First-principles data

crystal & case & functional & remark & log10 of the rate constant of desorption of the gaseous product in s⁻¹ (250 °C) \\
\hline
amorphous SiO$_{2}$ with a methylated surface, used as a model of SiOCH, having 2.8 Si-CH$_{3}$ and 1.4 OH per square nanometer & reaction O-H* + SiMe3(NHSiMe3) → O-SiMe3* + SiMe3(NH2) (SiMe3(NHSiMe3) = hexamethyldisilazane), A = 1.45 nm², P = 10 Pa & transition-state theory on optB88-vdW//r²SCAN+rVV10 & not checked against measurements; one patch of a glass that a learned potential made; the slab may have a lower form & 12.8 \\
a-Si$_{3}$N$_{4}$ with an areal density of 4.3 per nm² for NH$_{2}$ and 4.3 per nm² for NH & reaction N-H* + SiH3(nBu) → N-SiH2(nBu)* + H2 (SiH3(nBu) = butylsilane), A = 1.16 nm², P = 10 Pa & transition-state theory on HSE06-D3(BJ)//r²SCAN+rVV10 & not checked against measurements; its edge-sharing tetrahedra may be unusually reactive; one patch of a glass that a learned potential made; the slab has a lower form & 12.8 \\